Computed values

| compound | space group | system | theory | result |
|---|---|---|---|---|
| BiLiO$_{3}$ | R$\bar{3}$c, No. 167 | - | DFT-PBE | Voigt–Reuss–Hill shear modulus 61.89 GPa; Hill Young's modulus E$_{H}$ 155.3 GPa; c$_{11}$ 192.0 GPa; c$_{12}$ 67.64 GPa; c$_{13}$ 70.01 GPa |
| Fe$_{3}$Y$_{2}$GeSi | Pmma, No. 51 | - | DFT-PBE | magnetic moment 0.61 μB/atom |
| YGa2AlN4 | R3m | - | SevenNet-l3i5 (machine-learned potential) | wavenumber of the lowest-lying optical phonon at the Brillouin zone centre (negative if imaginary) 43.20 cm⁻¹ |
| ordered Ta$_{0.5}$Nb$_{0.5}$C | Cm, No. 8 | - | DFT-PBE | average volume per atom 11.2 Å^3/atom |
| NaGe$_{5}$ | P$\bar{4}$2$_{1}$m, No. 113 | -1% uniaxial strain along [110] | DFT (r2SCAN) | average volume per atom 20.5 Å^3/atom |
| HfGeSi$_{4}$N$_{8}$ | Pm, No. 6 | - | PET-MAD-S 1.6 (machine-learned potential) | average volume per atom 11.7 Å^3/atom |
| AlInO$_{3}$ | R3c, No. 161 | -0.5% biaxial strain in the (11-20) plane | MACE-MPA-0+D3(BJ) (machine-learned potential) | average volume per atom 10.3 Å^3/atom |
| YbSi | Cmcm, No. 63 | +0.8% uniaxial strain along [100] | DFT-PBEsol | average volume per atom 22.4 Å^3/atom |
| RhCoNi2 | C2/m | - | DFT-PBEsol | average volume per atom 11.4 Å^3/atom |
| SnTiBa$_{2}$O$_{6}$ | Pmm2, No. 25 | - | DFT-PBE | formation energy per atom -2.63 eV atom⁻¹ |
| AlCNi3 | Pm-3m | - | DFT (LDA) | average volume per atom 10.1 Å^3/atom |
| Ca$_{3}$CS | Pm$\bar{3}$m, No. 221 | - | DFT-PBE | calculated band gap 0.00 eV |
| C15 YIr2 | Fd-3m | - | PBE+rVV10L | electronic DOS in a window of about ±0.2 eV centered on the Fermi energy 0.606 states/eV per atom |
| Sn$_{3}$CdFe$_{2}$V$_{10}$ | Pmmm, No. 47 | - | DFT-PBE | formation energy per atom 0.05 eV atom⁻¹ |
| ordered Sc$_{0.5}$In$_{0.5}$N | R$\bar{3}$m, No. 166 | -1.5% uniaxial strain along [0001] | DFT-PBE | lattice constant a 3.292 angstrom; length of lattice vector c 15.51 angstrom; ρ$_{calc}$ 6.424 g/cm^3; mean nearest-neighbour distance 2.280 angstrom; minimum first-shell distance around In 2.340 angstrom; longest In–X distance (X = first-shell neighbor) 2.340 angstrom |
| TaKS$_{3}$ | Pm$\bar{3}$m, No. 221 | - | DFT-PBE | electronic DOS in a window of about ±0.2 eV centered on the Fermi energy 0.344 states/eV per atom |